Mn2Fe5Co intermetallic [P-6m2], (11-20) face, 6.1 Å film | PBEsol (remark: doubtful) | D(E) averaged from about 0.2 eV below to about 0.2 eV above E_F: 1.259 states/eV per atom | electron spin polarization in an energy window around E_F: 5.37 % | maximum site-projected spin moment: 2.814 Bohr magnetons
Sr6SiGeO2 [Pmn21] | PBE0-1/3 | computed band-gap energy: 1.8 eV
Mg5Pd4Sn [P4/mmm] | HSE06 | computed band-gap energy: 0.0 eV
copper trifluoride (CuF3) [C2/m], 2D slab, 1 layer | r2SCAN+D4 | maximum site-projected spin moment: 1.205 Bohr magnetons
Hf2Zn2Ga [Cmmm] | PET-MAD-S 1.6 (machine-learned potential) | B_0: 113 GPa
Rb2CaZn2Se3S [Cm] | r2SCAN+D4 | average high-frequency dielectric constant: 4.460 | static refractive index n(0) averaged over directions: 2.112
beta-ZrSi [Cmcm], Au substituting for Si, 1 in 12 | r2SCAN | D(E) averaged from about 0.4 eV below to about 0.4 eV above E_F: 0.385 states/eV per atom
TiFe4In [F-43m], neutral Ti-on-In antisite, 24-atom cell | r2SCAN (remark: doubtful) | average outward relaxation of the first-neighbor shell around the defect: -0.019 Å | max. displacement of host atoms: 0.025 Å
orthorhombic beryllium silicon nitride [Pna21], Re_Si defect, 1 in 8 | HSE06 | computed largest eigenvalue gap in the neighborhood of the Fermi level: 2.094 eV | computed occupied-unoccupied gap: 1.708 eV | cell spin magnetic moment: 1 Bohr magnetons
Ti3CrCN3 [R3m] | PBEsol+DMFT | max. long-lived d moment (PM state): 1.968 Bohr magnetons | highest instantaneous on-site magnetic moment of the d electrons: 2.477 Bohr magnetons
MoRu2Al intermetallic [P4/mmm], (110) face, 8.4 Å film | r2SCAN+SOC | computed band-gap energy: 0.0 eV
Ba4Mg5La intermetallic [P4/mmm], neutral Ba_La defect, 40-atom cell, from the pure elements | r2SCAN+D4 (remark: doubtful: it includes the strain energy of another functional's geometry) | formation enthalpy: 0.3 eV
calcium indium nitride Ca9In4N [P-1], neutral v_Ca defect (13-fold site), 28-atom cell | HSE06 | D(E) averaged from about 0.4 eV below to about 0.4 eV above E_F: 0.502 states/eV per atom
La2MoO6 [P21/c], Cr substituting for Mo, 1 in 4 | r2SCAN | energy of substitution: 2.5 eV
potassium hafnium tantalum oxide K2HfTaO6 [Fm-3m], neutral v_Hf defect, 40-atom cell, from the pure elements | PBEsol | formation enthalpy: 18.0 eV
BaPd2Al5 intermetallic [Immm], (100) face, 10.4 Å film | r2SCAN | computed band-gap energy: 0.0 eV